WMgYNaO6 (#7) by r²SCAN -> density 6.08 g/cm³, decomposition energy ΔEd (compound minus competing phases) 35 meV/atom, E_coh 6.08 eV per atom
Sc4AsSe2 (#63) by r²SCAN -> density 4.67 g/cm³, decomposition energy ΔEd (compound minus competing phases) 86 meV/atom, E_coh 4.88 eV per atom, electronic DOS g(EF) 0.67 per eV per atom
barium iridate (#63) by r²SCAN -> density 9.17 g/cm³, decomposition energy ΔEd (compound minus competing phases) 41 meV/atom, E_coh 5.32 eV per atom, electronic DOS g(EF) 0.37 per eV per atom; vs measured: BaIrO3 (9R, C2/m): density 8.84 g/cm³ (crystallographic density)
magnesium gallium selenide (#166) by rev-vdW-DF2 -> density 4.63 g/cm³, decomposition energy ΔEd (compound minus competing phases) 12 meV/atom
ZrTi3N4 (R-3m) by r²SCAN -> density 5.96 g/cm³, decomposition energy ΔEd (compound minus competing phases) 46 meV/atom, E_coh 6.76 eV per atom, electronic DOS g(EF) 0.40 per eV per atom
Ga7Au12La2 (#147) by r²SCAN -> density 12.87 g/cm³, decomposition energy ΔEd (compound minus competing phases) 9 meV/atom, E_coh 3.72 eV per atom, electronic DOS g(EF) 0.42 per eV per atom
BaP2 (#14) by r2SCAN+rVV10 -> density 4.14 g/cm³, decomposition energy ΔEd (compound minus competing phases) -5 meV/atom, E_coh 4.12 eV per atom
Ga5Ca (#191) by r2SCAN+rVV10 -> density 5.45 g/cm³, decomposition energy ΔEd (compound minus competing phases) 182 meV/atom, E_coh 3.07 eV per atom, electronic DOS g(EF) 0.36 per eV per atom
ordered ZnSe0.2S0.8 (#82) by r²SCAN -> density 4.40 g/cm³, decomposition energy ΔEd (compound minus competing phases) 4 meV/atom, E_coh 3.11 eV per atom
MgKSb (#129) by r²SCAN -> density 3.21 g/cm³, decomposition energy ΔEd (compound minus competing phases) -125 meV/atom, E_coh 2.45 eV per atom
InPt5Si (#123) by r²SCAN -> density 16.69 g/cm³, decomposition energy ΔEd (compound minus competing phases) -5 meV/atom, E_coh 5.67 eV per atom, electronic DOS g(EF) 0.41 per eV per atom
Na2CdSnS4 (Pmn21) by r²SCAN -> density 3.13 g/cm³, decomposition energy ΔEd (compound minus competing phases) 35 meV/atom, E_coh 3.22 eV per atom
ordered PbZr0.125Ti0.875O3 (#221) by HSE -> density 8.30 g/cm³, decomposition energy ΔEd (compound minus competing phases) 57 meV/atom
IrNi2V (#123) by GGA-PBEsol -> density 12.68 g/cm³, decomposition energy ΔEd (compound minus competing phases) 20 meV/atom, electronic DOS g(EF) 0.73 per eV per atom
BiMn7O12 (Im-3) by r²SCAN -> density 6.33 g/cm³, decomposition energy ΔEd (compound minus competing phases) 32 meV/atom, E_coh 4.91 eV per atom, electronic DOS g(EF) 0.16 per eV per atom
W7Zr24MnN48 (#8) by r²SCAN -> density 7.02 g/cm³, decomposition energy ΔEd (compound minus competing phases) 23 meV/atom, E_coh 6.70 eV per atom